transition-state theory on r²SCAN+rVV10 run on amorphous SiO2 surface bearing 4.1 OH per square nanometer, etch step (*O)2SiF2 + HF(g) + MeOH(g) → (*O)SiF3 + *OH + CH3OH(g) (HF breaking the Si-O back bond, with MeOH as the proton's relay; once the site has reacted with 1 HF), at the silicon atom that originally has 1.57 and 1.58 Å Si-F bonds and 1.60 and 1.61 Å Si-O bonds, losing the 1.61 Å bond, 1.45 nm² per cell (remark: this method missed its lab check on barriers; a higher saddle may lie on the way; one patch of a glass that a learned potential made; one site of one small amorphous model; the products lie above the transition state; the surface is metastable, as it has a lower form) finished: log10 of the rate constant in s⁻¹ for reaction from the adsorbed state at 25 °C = 2.3, log10 of the rate constant in s⁻¹ for reaction from the adsorbed state at 250 °C = 6.3, log10 of the rate constant in s⁻¹ for reaction from the adsorbed state at 600 °C = 8.4